{"formula": "Si0.5Ge0.5(100)(2×1) with two H per dimer (one on each atom)", "case": "etch step (*Ge)SiH3 → *GeH + SiH2(g) (SiH2 leaving; once the site has reacted with 2 H2), at the Si that starts bonded to H at 1.48, H at 1.48, H at 1.49 and Ge at 2.39 Å, whose 1.48 Å bond breaks, whose 2.39 Å bond breaks, 1.22 nm² cell", "xc": "HSE06-D3(BJ)//r²SCAN+rVV10", "remark": "its k-points omit Γ, so the gap may be too wide; one random arrangement of the alloy", "calculated HOMO–LUMO gap of the thin slab before the step, including surface states [eV]": 2.16, "pre-reaction highest occupied energy level of the slab with respect to vacuum [eV]": -5.30, "lowest unoccupied level of the slab relative to the vacuum level before reaction [eV]": -3.14}
{"formula": "non-crystalline SiO2 carrying 4.1 Si-CH3 moieties per nm²", "case": "etch step (*O)3Si(CH3) + HF(g) + NH3(g) → (*O)3SiF + CH4(g) + NH3(g) (HF replacing CH3, with NH3 as the proton's relay), at the Si that starts bonded to O at 1.61, O at 1.64, O at 1.66 and C at 1.84 Å, whose 1.84 Å bond breaks, 1.45 nm² cell", "xc": "HSE06-D3(BJ)//r²SCAN+rVV10", "remark": "one patch of a glass that a learned potential made; one site of one small amorphous model", "calculated HOMO–LUMO gap of the thin slab before the step, including surface states [eV]": 6.96, "pre-reaction highest occupied energy level of the slab with respect to vacuum [eV]": -7.94, "lowest unoccupied level of the slab relative to the vacuum level before reaction [eV]": -0.98}
{"formula": "F/Si(100)-(2×1) with F-Si-Si-F dimers", "case": "etch step (*Si)SiF3 + H2O(g) → *SiH + SiF3(OH)(g) (H2O breaking the last Si-Si back bond; once the site has reacted with 2 F2), 1.18 nm² cell", "xc": "HSE06-D3(BJ)//r²SCAN+rVV10", "remark": "its k-points omit Γ, so the gap may be too wide", "calculated HOMO–LUMO gap of the thin slab before the step, including surface states [eV]": 2.08, "pre-reaction highest occupied energy level of the slab with respect to vacuum [eV]": -7.27, "lowest unoccupied level of the slab relative to the vacuum level before reaction [eV]": -5.18}
{"formula": "clean AlN(11-20) slab", "case": "neutral Si atom on Al's site, 1.07 nm² cell", "xc": "HSE06-D3(BJ)//r²SCAN+rVV10", "remark": "its k-points omit Γ, so the gap may be too wide; the reference has a trapped carrier, so it depends on that one's depth", "calculated gap of the thin slab with its surface states (with Si in the third atomic layer) [eV]": 1.42, "highest occupied level of the slab (with Si in the third atomic layer, relative to vacuum) [eV]": -3.61, "lowest unoccupied level of the slab (with Si in the third atomic layer, relative to vacuum) [eV]": -2.19, "calculated gap of the thin slab with its surface states (with Si in the fifth atomic layer) [eV]": 1.13, "highest occupied level of the slab (with Si in the fifth atomic layer, relative to vacuum) [eV]": -3.38, "lowest unoccupied level of the slab (with Si in the fifth atomic layer, relative to vacuum) [eV]": -2.25}
{"formula": "β-Si3N4(10-10) with surface group densities of 4.5 nm⁻² for NH2 and 4.5 nm⁻² for NH", "case": "etch step (*N)3Si(NH2) + HF(g) + HF(g) → (*N)3SiF + HF(g) + NH3(g) (HF replacing NH2, with a second HF as the proton's relay), 1.32 nm² cell", "xc": "HSE06-D3(BJ)//r²SCAN+rVV10", "calculated HOMO–LUMO gap of the thin slab before the step, including surface states [eV]": 4.67, "pre-reaction highest occupied energy level of the slab with respect to vacuum [eV]": -5.52, "lowest unoccupied level of the slab relative to the vacuum level before reaction [eV]": -0.85, "calculated electronic band gap of the thin slab model at the end of the step, including surface states, with any evolved gas removed [eV]": 4.84, "E_HOMO − E_vac of the slab (after the step, any gaseous product desorbed) [eV]": -5.70, "vacuum-aligned lowest unoccupied level of the product slab, free of gaseous products [eV]": -0.86}
{"formula": "bare surface of noncrystalline InGaZnO4", "case": "etch step COF2(g) → COF (on 1 Ga and 1 O) + F (on 2 Zn) (COF2 breaking its C-F bond), 1.16 nm² cell", "xc": "r²SCAN+rVV10", "remark": "one patch of a glass that a learned potential made", "calculated HOMO–LUMO gap of the thin slab before the step, including surface states [eV]": 1.92, "calculated band gap of the thin slab with adsorbed products, including surface states [eV]": 1.63}